Simulation summary

formula, space group, system, method, remark, spin-up minus spin-down p occupation in the atom's PAW sphere [electrons]
GaN, -, "F_N-Li_Ga pair, charge +1, spin 1/2, about Cs symmetry, nucleus: N with 3 Ga at 1.94 to 1.95 Å and 1 Li at 2.37 Å, with the most spin", HSE06, -, 0.508
AlN, -, "B_Al-Li_Al pair, charge -1, spin 1/2, about C1 symmetry, nucleus: N with 4 Al at 1.88 to 1.90 Å, 2.93 Å from the atom with the most spin", HSE06, -, 0.017
monoclinic ZrO2, -, "Nb_Zr-F_i pair, charge +1, spin 1/2, about C1 symmetry, nucleus: O with 1 F at 2.11 Å, 3 Zr at 2.20 to 2.25 Å and 1 O at 2.25 Å, with the most spin", HSE06, "a lower, rearranged state exists", 0.627
beta-Si3N4, -, "Al_Si-Ti_Si pair, charge 0, spin 1/2, about C1 symmetry, nucleus: N with 3 Si at 1.74 to 1.76 Å, 2.8 Å from the atom with the most spin", HSE06, -, 0.088
sinoite (Si2N2O), -, "Al_Si-P_Si pair, charge +1, spin 1/2, about C1 symmetry, nucleus: O with 2 Si at 1.62 Å, 2.68 Å from the atom with the most spin", HSE06, -, 0.025
monoclinic HfO2, P21/c, "Sr on Hf's site next to interstitial Cu, charge 0, spin 1/2, about C1 symmetry, nucleus: O with 1 Cu at 1.90 Å, 2 Hf at 2.11 to 2.12 Å and 1 Sr at 2.42 Å, 1.9 Å from the atom with the most spin", HSE06, -, 0.077
θ-Al2O3, C2/m, "N on O's site next to a vacancy of O, charge 0, spin 1/2, on the O site with 3 Al at a mean 1.83 Å and the O site with 4 Al at a mean 1.93 Å, about Cs symmetry, nucleus: O with 3 Al at 1.76 to 1.88 Å, 3.19 Å from the atom with the most spin, mean of 2 alike", HSE06, this charge is never the stable one, 0.011
ordered Hf0.5Zr0.5O2, Pc, "Al_Zr-Al_Zr pair, polar orthorhombic phase, Hf and Zr in alternate (001) planes, charge -1, spin 1/2, about C1 symmetry, nucleus: O with 1 Al at 1.87 Å and 1 Hf at 2.21 Å, with the most spin", HSE06, this charge is never the stable one, 0.620
β-Ga2O3, C2/m, "Fe on Ga's site next to Zr on Ga's site, charge +1, spin 5/2, on the Ga site with 6 O at a mean 2.00 Å and the Ga site with 6 O at a mean 2.00 Å, about C1 symmetry, nucleus: O with 1 Ga at 1.85 Å, 1 Fe at 2.01 Å and 1 Zr at 2.01 Å, 2.01 Å from the atom with the most spin", HSE06, -, 0.078
alpha-quartz SiO2, P3221, "C on O's site next to interstitial Na, charge 0, spin 1/2, about C1 symmetry, nucleus: O with 2 Si at 1.60 Å, 2.79 Å from the atom with the most spin", HSE06, -, 0.014
tetragonal GeO2, -, "As_Ge-As_Ge pair, charge +1, spin 1/2, about C2v symmetry, nucleus: O with 2 As at 1.81 to 2.01 Å and 1 Ge at 1.95 Å, 2.01 Å from the atom with the most spin, mean of 2 alike", HSE06, this charge is never the stable one, 0.069
h-BN, P63/mmc, "Al on B's site next to B on N's site, at the measured lattice, charge +1, spin 1/2, about Cs symmetry, nucleus: N with 3 B at 1.45 to 1.47 Å, 2.41 Å from the atom with the most spin, mean of 2 alike", HSE06, -, 0.019
HfSiO4, I41/amd, "F on O's site next to F on O's site, charge +1, spin 1/2, about C2 symmetry, nucleus: O with 1 Si at 1.63 Å and 2 Hf at 2.13 to 2.24 Å, 3.41 Å from the atom with the most spin, mean of 2 alike", HSE06, this charge is never the stable one, 0.010
anatase TiO2, I41/amd, "vanadium dopant on a Ti site, charge 0, spin 1/2, about Cs symmetry, nucleus: O with 1 V at 1.77 Å and 2 Ti at 2.05 to 2.07 Å, 1.77 Å from the atom with the most spin", HSE06, -, -0.040
hexagonal La2O3, P-3m1, "Cu on La's site, charge +1, spin 1/2, about C1 symmetry, nucleus: O with 4 La at 2.37 to 2.45 Å, 2.92 Å from the atom with the most spin", HSE06, "a lower, rearranged state exists", 0.025
bixbyite In2O3, Ia-3, "Hf on In's site next to Zn on In's site, charge +1, spin 1/2, on the In site with 6 O at a mean 2.19 Å and the In site with 6 O at a mean 2.19 Å, about C1 symmetry, nucleus: O with 1 Zn at 2.08 Å and 3 In at 2.24 to 2.43 Å, with the most spin", HSE06, "a lower, rearranged state exists", 0.443
cubic Y2O3, Ia-3, "Fe_Y, charge -2, spin 3/2, on the Y site with 6 O at a mean 2.28 Å, about C1 symmetry, nucleus: O with 1 Fe at 2.14 Å and 3 Y at 2.22 to 2.28 Å, 2.14 Å from the atom with the most spin", HSE06, -, 0.011
tetragonal rutile SnO2, -, "Sb_Sn-Zn_Sn pair, charge +1, spin 1, about C1 symmetry, nucleus: O with 2 Sn at 2.14 to 2.16 Å and 1 Zn at 2.29 Å, with the most spin", HSE06, -, 0.731